Calculated properties

A 2D sheet of BiTeCl (bismuth telluride chloride) (space group P6$_3$mc, No. 186) (2 monolayers) was studied in LDA, where its directional harmonic mean hole mass ⟨1/m$_h$*⟩⁻¹ equals 1.745 m0.

A sheet of rhombohedral Bi2Se3 (space group R-3m) (2 layers) was studied in PBE+D3(BJ), where its directional harmonic mean hole mass ⟨1/m$_h$*⟩⁻¹ equals 0.432 m0.